| Formula | Space group | Functional | Remark | ΔH_f [eV/atom] |
|---|---|---|---|---|
| Sc4AsSb2Bi | P2/m, #10 | DFT-r2SCAN | - | -1.2 |
| YPt2Cu | P4/mmm, #123 | MS2 | - | -0.8 |
| CuGeF6 | P-1, #2 | DFT (LDA) | doubtful: it includes the strain energy of another functional's geometry | -2.2 |
| CsIrTe2 | P63/mmc, #194 | SOGGA11 | - | -0.4 |
| PtPd3 | Pmm2, #25 | DFT-HSE06 | doubtful | 0.0 |
| TaAu3 | P4/nmm | DFT-r2SCAN | - | 0.0 |
| RbLiCd3O4 | Cm | DFT-HSE06 | - | -1.2 |
| BePd2 | I4/mmm | DFT-HSE06 | - | -0.6 |
| PdNiIn2 | Fm-3m, #225 | BEEF-vdW | - | -0.3 |
| Hg2Be2SSe3 | P3m1, #156 | PET-OMAD-S (machine-learned potential) | - | -0.4 |
| NbMn4Pb | F-43m | DFT-PBEsol | - | 0.1 |
| Zr3AlC2N2 | P3m1 | DFT-r2SCAN | - | -1.1 |
| In3Al4Sb7 | R3m, #160 | DFT-HSE06 | - | -0.2 |
| Sc3AgGa2 | P4/mmm, #123 | DFT-HSE06 | - | -0.5 |
| Sr2AgO2I | R-3m, #166 | DFT-PBEsol | - | -2.0 |
| Pb2Ca2IBr7 | Cm, #8 | rVV10 | - | -1.7 |